DFT results

At the PBEsol level, monoclinic ordered BeHg<sub>0.5</sub>Zn<sub>0.5</sub>Te<sub>0.5</sub>Se<sub>1.5</sub> (Cm) shows a cell volume per atom of 22.4 Å3/atom.